At the HSE06 hybrid DFT level, a substitutional Hf impurity at the Ti site (HfTi) in tetragonal Co3 Ti2 Y1 (P4/mmm) (substituted fraction x = 1/8) shows a density of states within about 0.4 eV of the Fermi energy of 0.343 states/eV per atom, a spin polarisation of the electronic states near the Fermi level of 47.77 %, a total magnetization of the cell of 8.669 μB and a largest atomic spin magnetic moment of 1.753 μB.
At the rigid-ion Morse (force field) level, the (100) surface of Li2SnO3 (Cmc21) (15.1 Å film) shows a surface formation energy of 0.70 J/m².
According to DFT-LDA, triclinic As3 N1 O2 Si4 (P1) has an E_form of -0.98 eV/atom.
At the r2SCAN meta-GGA level, Mg2Zn2Se3Te (Cm) shows a lattice parameter along the a axis of 13.82 angstrom, a lattice constant b of 4.195 angstrom and a unit-cell parameter c of 7.289 angstrom.
At the DFT (PBEsol) level, the (100) face of orthorhombic Bi1 In1 Mg2 (Pmmn) (slab thickness = 10.6 Å) (remark: doubtful: the cells may differ in a second way, such as a distortion that only some of them made, so their differences needn't come from the stated change) shows a density of states within about 0.2 eV of the Fermi energy of 0.436 states/eV per atom.
At the DFT (PBEsol) level, the (11-20) face of trigonal Al2 Ba1 Ge2 La1 (P-3m1) (slab thickness = 6.4 Å) shows a density of states within about 0.2 eV of the Fermi energy of 0.677 states/eV per atom.
According to LAK, monoclinic Bi1 Sc1 Se4 Tl2 (P2/m) has a calculated largest energy gap near the Fermi level of 0.948 eV and a calculated energy of the lowest unoccupied state relative to the highest occupied state of 0.948 eV.
According to BLYP, a neutral vacant Cr site (VCr) in tetragonal Cr1 Rh1 Ti2 (P4/mmm) (calculated in a cell of 32 atoms) has a density of states within about 0.4 eV of the Fermi energy of 0.927 states/eV per atom.
According to DFT (PBEsol), a substitutional Gd impurity at the W site (GdW) in rhombohedral Ba3 O9 W2 (R-3c) (substituted fraction x = 1/4) has a calculated largest energy gap near the Fermi level of 2.247 eV and a calculated energy of the lowest unoccupied state relative to the highest occupied state of 0.398 eV.
According to SevenNet-l3i5 (machine-learned potential), the (11-20) face of rhombohedral C1 Sb1 Ti2 (R-3m) (slab thickness = 6.4 Å) has a surface formation energy of 1.55 J/m².
According to r2SCAN meta-GGA, tetragonal Fe1 Pd1 Si2 Y1 (I-4m2) has a density of states within about 0.4 eV of the Fermi energy of 0.495 states/eV per atom.
At the vdW-DF2 level, tetragonal Co1 Ir9 Ru2 (P4/mmm) shows a density of states within about 0.4 eV of the Fermi energy of 0.978 states/eV per atom.
At the DFT (PBEsol) level, a neutral Zn-on-Sb antisite (ZnSb) in hexagonal Sb2 Sc6 Zn1 (P-62m) (27-site supercell, all Δμ = 0 relative to the elemental phases) shows a defect formation energy of 2.22 eV.
According to DFT (PBEsol), cubic Ga12 Mn1 (Im-3) has an E_form of -0.04 eV/atom.
At the DFT (PBEsol) level, a neutral Pd self-interstitial (Pd_i) in rhombohedral Bi1 Pd2 Sr1 (R-3m) (calculated in a cell of 32 atoms) shows a density of states within about 0.4 eV of the Fermi energy of 0.455 states/eV per atom.
According to r2SCAN meta-GGA, a neutral vacant Rh site (VRh) in tetragonal Al2 Co2 Ir1 Rh1 Ti2 (P-4m2) (32-site supercell, all Δμ = 0 relative to the elemental phases) has a defect formation energy of 2.97 eV.
According to HSE06+D3(BJ), a two-dimensional structure of monoclinic Mo2 Se4 Te2 W1 (Cm) (2 layers thick) (remark: doubtful) has an electron affinity χ of 4.49 eV.
At the HSE06 hybrid DFT level, a neutral Ba vacancy in trigonal BaSi2 (P-3m1) (27-atom cell, Ba-rich) (remark: doubtful: it includes the strain energy of another functional's geometry) shows a defect formation energy of 2.67 eV.
According to HSE06 hybrid DFT, a neutral vacant Zr site (VZr) in monoclinic S3 Tl2 Zr1 (P2_1/m) (24-site supercell, all Δμ = 0 relative to the elemental phases) (remark: doubtful: it includes the strain energy of another functional's geometry) has a defect formation energy of 7.92 eV.
According to TM, a neutral vacant As site (VAs) (site 5 of 8) in monoclinic As8 Ga3 In5 (Pm) (calculated in a cell of 32 atoms) (remark: doubtful) has a total magnetization of the cell of 0.407 μB and a largest atomic spin magnetic moment of 0.049 μB.
According to MACE-MPA-0 (machine-learned potential), tetragonal Cu2 Hg1 S4 Si1 (I-42m) has a compression modulus of 70 GPa.
According to DFT-LDA, monoclinic Ir1 Ru1 W2 (C2/m) has a density of states within about 0.4 eV of the Fermi energy of 0.866 states/eV per atom.
At the r²SCAN+SOC level, a neutral H interstitial in ScPdAuAg (I-4m2) (32-atom cell) shows a density of states within about 0.4 eV of the Fermi energy of 0.351 states/eV per atom.
According to r2SCAN meta-GGA, AlPtNi12Cu2 (I4/mmm) has a density of states within about 0.4 eV of the Fermi energy of 0.944 states/eV per atom, a spin polarisation of the electronic states near the Fermi level of -59.94 %, a largest atomic spin magnetic moment of 0.683 μB and a formation energy referenced to the P4/mmm phases of PtNi6Cu and AlNi6Cu of -0.214 meV/atom.